At the BEEF-vdW level, Sn₂V in P6₄22 shows a magnetic moment of 0.3 μB/atom.
According to r2SCAN+D3(BJ), C10H24Cu2N4O8 in P-1 (at 2 GPa) (remark: not the ground state) has a magnetic moment of 0.0 μB/atom.
According to DFT-HSE06, LiTiCoSn in F-43m (on the lattice of LiTiRhSn) has a magnetic moment of 0.0 μB/atom.
According to DFT-PBEsol, CoYF₆ in R3̄ (on the lattice of InCoF6) has a magnetic moment of 0.5 μB/atom.
According to MS-B86bl, vanadium ditelluride (VTe₂) in P6₃mc has a magnetic moment of 0.4 μB/atom.
At the DFT-PBEsol level, La3Fe2N6 in I4/mmm (on the lattice of La3V2N6) shows a magnetic moment of 0.5 μB/atom.
According to PBEsol+SOC, AgGdOSe in P4/nmm has a magnetic moment of 1.7 μB/atom.
At the BLYP level, Co₅W in Cmmm (+2.4% biaxial strain in the (001) plane) shows a magnetic moment of 0.7 μB/atom.